DFT-HSE06 predicts that B6C8Mg3 (#15) has a calculated band gap of 1.57 eV.

r2SCAN+rVV10 predicts that AuInMoS4 (#4) has a volume of 22.5 Å³ per atom.

DFT-r2SCAN predicts that Sr3ZrSe5 (P21/c) has a formation energy of -2.08 eV per atom.

r2SCAN+rVV10 gives MgSO3·5H2O (#1) a volume of 8.7 Å³ per atom.

DFT-r2SCAN predicts that AsBa2FO4 (#129) has a net magnetic moment of 0.00 μB per atom.

r2SCAN+rVV10 gives Cd3Fe2Li5Mn2Rb7Se14 (#8) a net magnetic moment of 0.00 μB per atom.

r2SCAN+rVV10 predicts that GeSeS (P21/c) has a net magnetic moment of 0.00 μB per atom.

r2SCAN+DMFT at 600 K with a fixed double counting predicts that As2CoPd7 (#139) (double counting: fixed, bands: r2scan, kelvin: 600) has a magnetic ions' share of the states at the poorer edge of the gap by DMFT, taken as 0 if there is no gap or a wide band sets it of 0.00 %.

PBEsol+DMFT at 600 K with U = 8.8 eV, paramagnetic predicts that Cu8O11 (Fdd2) (u: 8.8, double counting: following, bands: pbesol, kelvin: 600) has a paramagnet's gap by DMFT of 0.0 eV, a mass enhancement by DMFT of 1.59, an electronic heat capacity coefficient γ by DMFT, per formula unit of 29.7 mJ/(mol K²), a paramagnet's largest lasting local moment along one axis by DMFT of 0.26 μB and a largest instantaneous local moment along one axis by DMFT of 0.87 μB.

DFT-r2SCAN gives Ti4FeCo (F-43m) a formation energy of -0.16 eV per atom.

r2SCAN+rVV10 gives the (112) surface plane of AlCo2Fe2NbSnZr (#115) a surface energy of 2.27 J/m².

r2SCAN+U gives MgO7V3 (#62) a calculated band gap of 2.23 eV.

r2SCAN+rVV10 gives Sn2OBr2·H2O (P42) a density of 4.42 g/cm³, an energy above competing phases of 79 meV/atom and a cohesive energy of 3.54 eV/atom.

r2SCAN+U predicts that layered LiO2V (#166) has a density of 4.17 g/cm³ and an energy above competing phases of -26 meV/atom. As measured, LiO2V (R-3m) has a density of 4.4 g/cm³.

DFT-r2SCAN gives ZnO (F-43m) a density of 5.70 g/cm³, an energy above competing phases of 9 meV/atom and a cohesive energy of 3.76 eV/atom. In experiments on ZnO (P63mc), the density is 5.6 g/cm³ (pigment) and the cohesive energy is 173.8 kcal/mol (atomization energy per formula unit).

r2SCAN+U+rVV10 gives BaFe2O3(OH)2·9H2O (#2) a density of 2.54 g/cm³ and an energy above competing phases of 39 meV/atom.